HSE06+D3(BJ) gives In3GaSe2S2 [R3m] (+1.5% uniaxial strain along [11-20]) a computed band gap of 1.38 eV.